Simulation summary

According to r2SCAN meta-GGA, a Sn substitutional on P in 3C-gallium phosphide has a Sn–Ga nearest-neighbour bond length for charge 0 of 2.50 Å and an off-centre displacement of the Sn atom at charge 0 of 0.03 Å. At the PBE0-D3(BJ)//ωB97X-D3(BJ) level, the gas-phase electron-impact dissociative ionization SiFCl₂Br + e⁻ → Br⁺ + SiFCl₂ + 2e⁻ (remark: not checked against measurements) shows a thermodynamic threshold (T = 0 K) of 15.70 eV. According to ωB97M-V//ωB97X-D3(BJ), the gas-phase dissociative electron attachment e⁻ + As(vinyl) → As⁻ + C2H3 (remark: not checked against measurements) has a thermodynamic threshold (T = 0 K) of 2.08 eV. At the scalar-relativistic r2SCAN level, a two-atom system of uncharged He and Cu in free space (lowest-energy state found, separate α and β spatial orbitals) shows a S² expectation value at an internuclear distance of 0.05 Å of 0.76, a S² expectation value at an internuclear distance of 0.07 Å of 0.76, a S² expectation value at an internuclear distance of 0.1 Å of 0.76, a S² expectation value at an internuclear distance of 0.125 Å of 0.76, a S² expectation value at an internuclear distance of 0.15 Å of 0.76 and a S² expectation value at an internuclear distance of 0.2 Å of 0.76. According to transition-state theory on r2SCAN+rVV10, the reaction CHO2* + H2O → HCOOH + OH* at a full inhibitor layer of HCOOH (bound by HCOOH + NH2* → CHO2* + NH3; 4.3 per nm²) on amorphous Si3N4 with 4.3 NH2 and 4.3 NH per nm² (1.16 nm² cell, gas at 10 Pa) (remark: this method missed its lab check on layers' densities and losses; its edge-sharing tetrahedra may be unusually reactive; one patch of a glass that a learned potential made; the loss may only thin the layer; the slab has a lower form) has a log10 of the net turnover frequency in s⁻¹ at 150 °C, neglecting competing reactions of -2.8, a log10 of the net turnover frequency in s⁻¹ at 250 °C, neglecting competing reactions of -2.3, a log10 of the net turnover frequency in s⁻¹ at 350 °C, neglecting competing reactions of -1.9 and a log10 of the net turnover frequency in s⁻¹ at 450 °C, neglecting competing reactions of -1.7. According to DD-PBE0, interstitial O in amorphous In-Ga-Zn oxide (In:Ga:Zn = 1:3:6) (at a site where it rests at charge 0 as a peroxide ion, with O bonded to Zn at 1.97 Å, In at 2.19 Å, and O bonded to Ga at 1.86 Å, Zn at 2.13 Å, Zn at 2.23 Å) (remark: a learned potential made the glass; not checked against measurements, and a related check on crystals missed; a single hole may be bound too weakly; one site in one model; a lower form of another sort isn't counted) has an Ec − ε(−/0) of 1.16 eV, an Ec − ε(2−/−) of 2.25 eV, an ε(−/0) − Ev of 2.54 eV and an ε(2−/−) − Ev of 1.45 eV. According to scalar-relativistic MP2, a two-atom system of uncharged Ca and Br in free space (lowest electronic state obtained, classical binary collision, repulsive part of the potential only, energy in the centre-of-mass frame) (remark: not checked against measurements; less sure, as one determinant describes the pair poorly) has a σm at 100 eV of 4.26 Å², a σm at 300 eV of 2.46 Å² and a σm at 1000 eV of 1.19 Å². According to r2SCAN ΔSCF on r2SCAN+rVV10 geometries, a Zr atom (in C8H25N4Zr; bonded to 4 N, and to O of the surface) of reacted Zr(NMe2)4 (turned into C8H25N4Zr (with H from the slab, on O)) on OH- and H-passivated Si(100)-2×1 (one of each per dimer, OH lining one side of the row and H the other) (surface concentration Γ = 0.85 nm⁻²) (remark: not checked against measurements; other products may be lower; less sure for a transition metal in a compound) has an initial-state part of the Zr 3d5/2 shift (relative to Zr bonded to 4 N in gaseous Zr(NMe2)4) of 0.93 eV. At the scalar-relativistic CCSD(T) level, a two-atom system of uncharged V and Sr in free space (pair energy minus the sum of the isolated-atom energies, lowest state found) (remark: not checked against measurements) shows a two-body interaction energy at 0.35 Å separation of 4148.3 eV, a two-body interaction energy at 0.4 Å separation of 2841.0 eV, a two-body interaction energy at 0.45 Å separation of 2018.4 eV, a two-body interaction energy at 0.5 Å separation of 1484.8 eV, a two-body interaction energy at 0.6 Å separation of 857.0 eV and a two-body interaction energy at 0.7 Å separation of 516.9 eV. At the r2SCAN+rVV10+SOC level, a lone S adatom on free-standing phosphorene-like (puckered) monolayer SnS (remark: such values missed their lab check) shows an ε(2−/0) − Ev of 1.52 eV, an Ec − ε(2−/0) of 0.26 eV and a position of the 0/-2 defect transition level relative to E_vac of -3.44 eV. According to HSE06 hybrid DFT, monoclinic (P21/c) HfO2 with Sr on 6.25% of the cation sites and compensating vacancies on 3.12% of the O sites (stress-free, one quasi-random Hf30Sr2O62 cell) (remark: not checked against measurements) has an orientationally averaged ε∞ of 4.16. At the r2SCAN meta-GGA level, Fe on Si's site in Si2ON2 (space group Cmc21) shows a Fe–O nearest-neighbour bond length for charge 0 of 1.78 Å, an off-centre displacement of the Fe atom at charge 0 of 0.11 Å, a Fe–O nearest-neighbour bond length for charge -1 of 1.83 Å, an off-centre displacement of the Fe atom at charge -1 of 0.08 Å, a Fe–O nearest-neighbour bond length for charge -2 of 1.87 Å and an off-centre displacement of the Fe atom at charge -2 of 0.16 Å. According to PBEsol + Landauer transport, the Σ17 (410)[001] symmetric tilt grain boundary in rock-salt ZrN (remark: the same calculation in r2SCAN missed its lab check on pure metals' clean boundaries; its magnetic state is unsure) has a spin-up areal resistance of 2.39 fΩ m² and a specific resistance for spin-down electrons of 2.39 fΩ m². At the PBE0-D3(BJ) on r2SCAN+rVV10 geometries level, the reaction Hf-O + HF → Hf-F + H-O of one molecule with one Hf-O bond in glassy HfO₂ (representative scissile bond of 2.01 Å, attacked Hf center 5-fold coordinated by O, departing O 3-fold by Hf, angled 104° and 137° from that bond) (remark: a learned potential made the glass; the molecule splits at another bond first; the attacked bond doesn't fully break) shows a theoretical zone-centre energy gap of the cell at the product geometry of 6.29 eV. At the r2SCAN meta-GGA level, a Ga atom (bonded to 4 O at 1.81 to 1.85 Å) in amorphous 1:4:1 indium-gallium-zinc oxide (defect-free, melt-quenched sample 2) (remark: such values missed their lab check; a learned potential made the glass) shows a ⁷¹Ga quadrupolar coupling constant C_Q of 14.8 MHz and an electric-field-gradient (EFG) asymmetry η of 0.40. According to r2SCAN+rVV10, Hf₀.₅Zr₀.₅O₂ in the tetragonal P42/nmc phase with 37.5% cerium substitution on the cation sublattice (relaxed lattice parameters and positions (zero stress), one Ce₁₂Hf₁₀Zr₁₀O₆₄ SQS, no configurational averaging) (remark: not checked against measurements; the tetragonal cell is distorted, and is tetragonal only on average) has an orientationally averaged ε∞ of 5.73. According to B3LYP-D4/C-PCM, the first intermediate in the aqueous cleavage of the Si-F bond of SiF3-F by H3PO4 (3 further explicit waters, etchant at 1 mol/L, associative path; at this point: adduct) has a Si–F(leaving group) distance of 1.689 Å, a new-bond length d(Si–O) of 1.682 Å and an angle between the newly bound group and the leaving group at the reaction center of 91 °. At the r2SCAN meta-GGA level, a-Al₂O₃/a-InGaZn₄O₇ interface with a nearby oxygen vacancy (5.0 Å from interface 2 in a-InGaZn₄O₇, coordinated by 1 Ga, 3 In and 1 Zn) (remark: one site in one model; one charge is only metastable; the glass itself may hold the carrier; not converged with the cell's size; a lower structure may be missing; the same calculation in HSE06 missed its lab check) shows a (+2/+1) charge transition level above the VBM of amorphous InGaZn₄O₇ of 1.46 eV and a (+2/0) charge transition level above the VBM of amorphous InGaZn₄O₇ of 1.43 eV. According to r2SCAN with half a core hole, an O atom (neighbours Zn at 1.85 Å (which has 3 O), Zn at 1.97 Å (5 O), In at 2.09 Å (5 O); 2.97 Å from the defect) at an O vacancy (charge +2; the missing O was bonded to 2 In, 1 Ga and 1 Zn; nearest metals Zn at 2.5 Å, In at 2.5 Å, Ga at 2.7 Å, In at 2.8 Å and Zn at 3.1 Å) in non-crystalline InGaZnO₄ (broadening of 1 eV, energy axis shifted so the ZnO peak matches experiment) (remark: not checked against measurements; a learned potential made the glass) has an O K-edge XAS peak cross-section (1st of 3 peaks) of 1.12 Mb, a cross section at the 2nd of 3 maxima in the O K-edge NEXAFS of 0.66 Mb and an absolute height of the 3rd of 3 oxygen K-edge absorption peaks of 0.58 Mb. At the rev-vdW-DF2 level, the cyclo-CH₂CH₂CH₂CH₂CH adsorption structure on HfN(100) with Hf/N surface termination (remark: the program warned about an electronic state) shows a d_min(C–Hf), adsorbate C to surface Hf of 2.33 Å and a longest intra-adsorbate C-C bond length of 1.55 Å. At the transition-state theory on optB88-vdW//r2SCAN+rVV10 level, the reaction Ru(tmm)(CO)3 → C7H5O3Ru* + H* (by C-H scission; Ru(tmm)(CO)3 = tricarbonyl(trimethylenemethane)ruthenium) at a full inhibitor layer of acetylacetone (enol) (bound by Hacac → C5H7O2* + ½ H2; 2.7 per nm²) on bare Co(0001) (1.47 nm² cell, gas at 10 Pa) (remark: not checked against measurements; an unconfirmed saddle; the inhibitors move aside, over an unknown barrier; the top may be a constrained point on the way into the layer; with estimated vibrations) shows an Ea(from adsorbed state, 250 °C) in the Arrhenius rate law of 1.56 eV, a decadic logarithm of the rate coefficient in s⁻¹ for reaction out of the adsorbed state at 250 °C of -2.8, a common logarithm of the rate coefficient for the reverse process (per second) at 250 °C of 9.3 and a log10 of the reactive sticking coefficient at 250 °C of -18.0. According to transition-state theory on RPBE with PBEsol's prefactor, a single Mo adatom on Rh(111) under 1.5% of biaxial compression (remark: not checked against measurements) has a rate constant k_hop(25 °C) per path, easiest direction of 780000 s⁻¹, a rate constant k_hop(100 °C) per path, easiest direction of 1.7e+07 s⁻¹, a rate constant k_hop(250 °C) per path, easiest direction of 5.6e+08 s⁻¹ and a rate constant k_hop(400 °C) per path, easiest direction of 3.9e+09 s⁻¹. At the DFT (PBEsol) level, substitutional Ru at the Al site of the Σ5 (210)[001] symmetric tilt grain boundary in CsCl-type RuAl (a single antisite in a boundary cell of area 1.19 nm²) (remark: not checked against measurements) shows a Rice-Wang strengthening energy per antisite atom (positive = strengthening, negative = embrittling), antisite atom at its most stable site on either fracture surface of 0.81 eV. According to LAK on r2SCAN geometries, an O atom (bonded to 1 In and 3 Zn; 2.77 Å from the defect) at an O vacancy holding one H (charge +1; as H on metal; the missing O was bonded to 1 Ga and 3 Zn; nearest metals Ga at 1.7 Å, Zn at 1.9 Å, Zn at 2.5 Å, Zn at 2.6 Å and Zn at 3.2 Å) in amorphous 1:1:4 indium-gallium-zinc oxide (remark: such values missed their lab check; a learned potential made the glass; includes a lasting rearrangement of the glass) has a ¹⁷O QCC (C_Q) of -2.49 MHz. According to r2SCAN+rVV10, the reaction Si-N + H2O → Si-OH + H-N of one molecule with one Si-N bond in silicon-rich hydrogenated amorphous silicon nitride (SiN:H) with 13% H (modelled as Si52N56H16) (at one 1.73 Å bond picked as typical, with the attacked Si bonded to 1 H, 2 N and 1 Si, and the leaving N to 3 Si at angles of 108° and 127° to the bond) (remark: barely checked against measurements; the glass is a bond-switching model; probably about 0.2 eV too low, to judge by coupled cluster on molecules; the attacked bond doesn't fully break) has a saddle-point energy (isolated molecule + pristine glass taken as zero) of 1.30 eV. According to ωB97M-V/SMD//B3LYP-D4, the first transition state in the aqueous cleavage of the Ge-Cl bond of Ge(OH)3-Cl by HF with H3O⁺ (3 further explicit waters, etchant at 1 mol/L, its parts already together, associative path; at this point: Ge-F forms and H transfer) has a Wiberg bond index of the Ge–Cl bond to the leaving group of 0.84, a q_IAO(central Ge) of 1.62 e, an IAO-derived partial atomic charge on the Cl being displaced of -0.36 e and a WBI of the forming Ge–F bond of 0.14. According to r2SCAN meta-GGA, an In atom (bonded to 5 O; 3.67 Å from the defect) at an O vacancy holding two H (charge +2; as one H on metal and a hydroxyl; the missing O was bonded to 4 In; nearest metals In at 2.1 Å, In at 2.2 Å, In at 2.3 Å, In at 2.7 Å and In at 3.6 Å) in amorphous 4:1:1 indium-gallium-zinc oxide (remark: not checked against measurements; a learned potential made the glass; includes a lasting rearrangement of the glass; without the cell's charged background, about 0.2 eV higher per unit of positive charge; with the core hole its sign may differ) has an In 1s binding energy shift without final-state effects, relative to the In average in the defect-free film of -0.23 eV and a ΔEB(In 1s, initial state) with respect to the same site in the defect-free cell of 0.05 eV. According to DD-r2SCAN, a Cu substitutional on Sn in tetragonal rutile tin dioxide (lowest-energy configuration for each charge state) (remark: the spin is unsure; not checked against measurements) has a V_rel (q = 0) of -4.2 Å^3. According to r2SCAN meta-GGA, the γ-line for a rigid shift of 1/3[11-20] on the (0001) plane of niobium disilicide (space group P6₂22) (d = 2.19 Å between the atomic planes on either side of the cut) (remark: not checked against measurements) has an unstable stacking fault energy γ_usf with relaxation only normal to the slip plane of 2168 mJ/m², a position of the unstable stacking fault as a fraction of the slip vector (normal relaxation only) of 0.25 and a theoretical shear strength from the maximum slope of the γ-surface slip path, with relaxation only perpendicular to the slip plane of 25.97 GPa. At the rev-vdW-DF2 level, cyclo-C(CHCH₂)CHCHCHCHCH adsorbed on Mo(321) (remark: this method missed its lab check on binding energies) shows a free energy of adsorption with harmonic vibrational contributions at 200 °C and 10 Pa of -2.51 eV, a free energy of adsorption with harmonic vibrational contributions at 300 °C and 10 Pa of -2.19 eV and a free energy of adsorption with harmonic vibrational contributions at 400 °C and 10 Pa of -1.87 eV. According to PBE0-D3(BJ), the gas-phase reaction YCp2Cl → YCp2 + Cl has an Y-Cl bond length to the leaving ligand in the reactant of 2.498 Å, a summed Wiberg-Mayer bond order to the departing ligand of 0.84, a reciprocal of the compliance constant of the bond that breaks of 153 N/m, a q_Bader(leaving ligand) in the reactant of -0.77 e and an electronic dissociation energy to unrelaxed fragments of 537 kJ mol⁻¹. At the rev-vdW-DF2 level, the reaction Co(CO)3(NO)(g) + Al(CH3)3(g) → CoAl(s) + HCN(g) + 4 CO(g) + 5/2 H2(g) + CH3(g) (remark: this method missed its lab check, putting depositions too far uphill) shows an E_elec(products) − E_elec(reactants) of 4.85 eV, a free energy of reaction, ΔGr, at 200 °C and a partial pressure of 1 bar for each gas of 0.21 eV, a free energy of reaction, ΔGr, at 300 °C and a partial pressure of 1 bar for each gas of -0.61 eV and a free energy of reaction, ΔGr, at 400 °C and a partial pressure of 1 bar for each gas of -1.42 eV.